DFT results

[sX-LDA] rhombohedral GST-124 (GeSb2Te4) [R3m, No. 160], iron substitutional on antimony (site 2 of 2), 1 in 8: calculated largest eigenvalue gap in the neighborhood of the Fermi level = 0.339 eV, calculated E_gap (HOMO-LUMO) = 0.339 eV, M_tot per cell = 4.999 Bohr magnetons, largest on-site spin moment = 4.302 Bohr magnetons
[SOGGA11-X] LaBiAl2O6 [R3], Pb substituting for Bi, 1 in 4: calculated largest eigenvalue gap in the neighborhood of the Fermi level = 3.310 eV, calculated E_gap (HOMO-LUMO) = 2.577 eV, M_tot per cell = 1 Bohr magnetons, largest on-site spin moment = 0.287 Bohr magnetons